| Compound | Space group | Method | Result |
|---|---|---|---|
| Sr₂MnNi₃As₄ | P4̄m2 | r2SCAN meta-GGA | quadrupole coupling size (Mn) 10.1 MHz; highest NQR line (Mn) 3.03 MHz |
| B2 YbAu | - | r2SCAN meta-GGA | shear modulus 28.9 GPa; Young's modulus 76.8 GPa; Poisson ratio 0.33; density 13.6 g/cm³; hydrostatic bulk modulus 74.0 GPa; universal anisotropy index 0.24 |
| V₄Mo₃Pd | P4/mmm | r2SCAN meta-GGA | mean Bader charge (V) 0.78 e; mean Bader charge (Mo) -0.59 e; mean Bader charge (Pd) -1.35 e |
| Ca2MgAgN | P4/mmm | r2SCAN meta-GGA | resistivity times mean free path along worst axis 27.4 ×10⁻¹⁶ Ω m² |